First-principles data

TiSiC₂ in P3m1 by GGA-PBE -> lowest zone-centre optic mode frequency (negative when imaginary) 89.94 1/cm
WSSe, nanosheet by GFN1-xTB (tight binding) -> lowest zone-centre optic mode frequency (negative when imaginary) 97.39 1/cm
AgSbI₄ in P3m1 by PBE+D3(BJ) -> lowest zone-centre optic mode frequency (negative when imaginary) 14.86 1/cm
Cu₂InAlO₄ in C2/m by GGA-PBEsol -> lowest zone-centre optic mode frequency (negative when imaginary) 104.7 1/cm
Hf₂Li in I4/mmm, in the unit cell of Hf₂Ag by GGA-PBEsol -> lowest zone-centre optic mode frequency (negative when imaginary) 129.7 1/cm
GeSnSSe in R3m by optB88-vdW -> lowest zone-centre optic mode frequency (negative when imaginary) 62.87 1/cm
ZnGeSi₂O₇ in C2 by rigid-ion Morse (force field) -> lowest zone-centre optic mode frequency (negative when imaginary) 55.74 1/cm
SnZr5N8 in F-43m by PET-OMat-S (machine-learned potential) -> lowest zone-centre optic mode frequency (negative when imaginary) 75.05 1/cm
HfSSe in P3m1 by PBE+D3(BJ) -> lowest zone-centre optic mode frequency (negative when imaginary) 108.4 1/cm
hcp cadmium, +2.25% strain along the [112̄0] axis, no transverse cell relaxation by GGA-PBE -> lowest zone-centre optic mode frequency (negative when imaginary) 41.47 1/cm
Ta₃VO₁₀ in Pm by MACE-MPA-0 (machine-learned potential) -> lowest zone-centre optic mode frequency (negative when imaginary) -543.8 1/cm
HfWO5 in Pmma by CHGNet 0.3.0 (machine-learned potential) -> lowest zone-centre optic mode frequency (negative when imaginary) -33.86 1/cm